{"compound": "cubic Sc2O3", "system": "Mg_Sc–Zr_Sc pair, q = 0, Sc sites with Sc–O = 2.12 Å (×6) and Sc–O = 2.08–2.16 Å (×6), respectively", "method": "DFT-r2SCAN", "remark": "such values missed their lab check, which had only other elements", "Sc 2p E_B(defective) − E_B(pristine) in the initial-state picture for an atom 2.8 Å from the defect centre [eV]": -0.02, "initial-state contribution to the Sc 2p XPS binding-energy shift from the pristine crystal, averaged over 2 atoms 4.2 Å from the defect centre [eV]": -0.13, "Sc 2p E_B(defective) − E_B(pristine) in the initial-state picture for an atom 4.8 Å from the defect centre [eV]": -0.14}